DFT results

r2SCAN gives Sr$_{2}$MnO$_{2}$Cl$_{2}$ in I4/mmm a theoretical energy gap of 1.6 eV.
r²SCAN+U gives Ba$_{2}$FeTaO$_{6}$ in P4/mmm a theoretical density of 7.23 g cm⁻³ and an energy relative to competing phases of 41 meV per atom.
r²SCAN+U+rVV10 gives Cs$_{2}$MnPdCl$_{6}$ in P4/mmm a formation energy of -1.7 eV/atom.
r2SCAN gives CsCu$_{2}$Sc$_{3}$Te$_{6}$ in C2/m a theoretical density of 5.41 g cm⁻³, an energy relative to competing phases of -16 meV per atom and an atomization energy per atom of 4.00 eV/atom.